Calculated properties

r²SCAN+rVV10 gives a sheet of PbBr2 (Cmce) (2 layers) a ⟨d_NN⟩ of 3.039 Å, a thickness between the outermost atoms of 9.885 Å and an average interlayer distance d of 6.514 Å.